Calculations on the reaction H(surface) + 1/2 Cl2(g) → Cl(surface) + 1/2 H2(g) on Si0.5Ge0.5(100)-(2×1), one H on each dimer atom, with 0.8 H nm⁻² subsequently substituted by Cl (1.23 nm² surface cell) with RPBE//r²SCAN+rVV10 (remark: r2SCAN+rVV10 missed its lab check on metals; one random arrangement of the alloy) yield a mean reaction energy (from zero up to this coverage) of -1.57 eV.
With RPBE//r²SCAN+rVV10, we obtain for the reaction Cl(g) → Cl(surface) on clean AlN(10-10) surface after uptake of 4.3 Cl atoms/nm² (0.93 nm² surface cell) (remark: not checked against measurements; a rebuilt layer, which a real surface needn't reach) a mean reaction energy (from zero up to this coverage) of -2.91 eV.
With r²SCAN+rVV10, we obtain for the reaction H(g) → H(surface) on clean Ni(110) surface after uptake of 17.7 H atoms/nm² (0.68 nm² surface cell) (remark: this method missed its lab check; its electronic state is in doubt) a mean reaction energy (from zero up to this coverage) of -2.82 eV.
With rev-vdW-DF2//r²SCAN+rVV10, we obtain for the reaction H2O(g) → O(surface) + H2(g) on clean Al(111) surface after uptake of 7.3 O atoms/nm² (0.83 nm² surface cell) (remark: r2SCAN+rVV10 missed its lab check) a mean reaction energy (from zero up to this coverage) of -2.25 eV.
With rev-vdW-DF2//r²SCAN+rVV10, we obtain for the reaction HF(g) → HF(surface, split or whole) on silicon (111) surface, fully hydrogen-terminated with one H per top Si atom, after adsorbing 5.2 HF per nm² (1.15 nm² surface cell) (remark: r2SCAN+rVV10 missed its lab check on metals; a rebuilt layer, which a real surface needn't reach) a mean reaction energy (from zero up to this coverage) of -0.98 eV and a mean reaction energy (from 3.5 per nm² up to this coverage) of -0.89 eV.
Calculations on the reaction Br(g) → Br(surface) on initially bare TiN(100), after adsorbing 1.4 Br per nm² (0.71 nm² cell) with rev-vdW-DF2//r²SCAN+rVV10 (remark: not checked against measurements) yield a mean reaction energy (from zero up to this coverage) of -3.44 eV.
With r²SCAN+rVV10, we obtain for the reaction HCl(g) → HCl(surface, split or whole) on rearranged form of hydroxylated hexagonal La2O3(0001), with OH, after adsorbing 5.0 HCl per nm² (1.20 nm² cell) (remark: not checked against measurements; a rebuilt layer, which a real surface needn't reach) a mean reaction energy (from zero up to this coverage) of -1.98 eV and a mean reaction energy (from 3.3 per nm² up to this coverage) of -1.55 eV.
With rev-vdW-DF2//r²SCAN+rVV10, we obtain for the reaction O(surface) + H2S(g) → S(surface) + H2O(g) on surface obtained from bare amorphous HfO2 by removing 5.0 O per nm² and filling the vacated sites with S (1.20 nm² surface cell) (remark: not checked against measurements; a rebuilt layer, which a real surface needn't reach; one patch of a glass that a learned potential made) a mean reaction energy (from zero up to this coverage) of 0.19 eV and a mean reaction energy (from 2.5 per nm² up to this coverage) of 0.46 eV.
Calculations on the reaction OH(surface) + HF(g) → F(surface) + H2O(g) on rearranged OH-terminated amorphous Al2O3 with 5.4 OH/nm² replaced by F (1.11 nm² surface cell) with rev-vdW-DF2//r²SCAN+rVV10 (remark: not checked against measurements; a rebuilt layer, which a real surface needn't reach; one patch of a glass that a learned potential made) yield a mean reaction energy (from zero up to this coverage) of -0.36 eV and a mean reaction energy (from 3.6 per nm² up to this coverage) of -0.21 eV.
Calculations on the reaction HBr(g) → Br(surface) + 1/2 H2(g) on clean Cu(110) surface after uptake of 11.2 Br atoms/nm² (0.72 nm² surface cell) with r²SCAN+rVV10 (remark: this method missed its lab check; a rebuilt layer, which a real surface needn't reach) yield a mean reaction energy (from zero up to this coverage) of -1.23 eV.
With rev-vdW-DF2//r²SCAN+rVV10, we obtain for the reaction O(g) → O(surface) on clean Ru(10-10) surface after uptake of 26.2 O atoms/nm² (0.92 nm² surface cell) (remark: r2SCAN+rVV10 missed its lab check; a rebuilt layer, which a real surface needn't reach; r2SCAN+rVV10's magnetism here may be an artefact) a mean reaction energy (from zero up to this coverage) of -4.87 eV.
With RPBE//r²SCAN+rVV10, we obtain for the reaction O(surface) + 1/2 S2(g) → S(surface) + 1/2 O2(g) on surface obtained from bare amorphous InGaZnO4 by removing 1.7 O per nm² and filling the vacated sites with S (1.16 nm² surface cell) (remark: not checked against measurements; one patch of a glass that a learned potential made) a mean reaction energy (from zero up to this coverage) of 0.31 eV.